{"formula": "ordered YTe0.25Se0.75", "sg": "P6_3/mmc, No. 194", "xc": "G0W0@r²SCAN", "inelastic lifetime τ of 2 eV electrons in the G0W0 approximation [fs]": 4.4, "electron λ_inel (2 eV, G₀W₀) [nm]": 1.7, "electron λ_inel (5 eV, G₀W₀) [nm]": 0.4, "τh at 2 eV (G₀W₀) [fs]": 3.5, "inelastic scattering length of holes at 2 eV in the G0W0 approximation [nm]": 1.1}
{"formula": "Sm4Ag3Zn", "sg": "P4/mmm", "xc": "r2SCAN", "shear modulus G [GPa]": 28, "Young's modulus (Y) [GPa]": 73}